Meep, on r2SCAN predicts that Ba2V2O7 (space group P-1) (gap: own, wavelength: 224, period: 116, width: 35, height: 174) has a WGP ER (λ = 224 nm) of 20.4 dB and a pass-axis transmittance of the wire grid at 224 nm of 37 %.